{"compound": "Ag₂KSbTe₄", "space_group": "I4̄2m, no. 121", "system": "(100) facet, 7.3 Å thick film", "method": "RPBE", "ionization potential (IP) [eV]": 3.97}
{"compound": "Pb₂SnLa", "space_group": "P4/mmm, no. 123", "method": "MACE-MPA-0 (machine-learned potential)", "transverse sound velocity vt of the polycrystalline aggregate [km s⁻¹]": 1.483, "Debye temperature (elastic) [K]": 159.9}